Computed values

Formula  System  Functional  Remark  Shortest Mn-Rh distance from the solute [Å]  Bader charge of the Mn solute [e]  Hirshfeld magnetic moment of the Mn solute [μB]  Voronoi volume of the Mn solute [Å³]
Mn at the coincidence interface of Rh(111) with two sheets of graphene  lowest-energy configuration, one solute atom per 0.81 nm² of interface, 13:16 surface-cell coincidence, in-plane rotation of 13.9°, in-plane strains of -1.6% and -1.6% in the graphene  r2SCAN+rVV10  an idealized interface, with no sites tried inside the graphene  2.63  0.93  3.59  13.3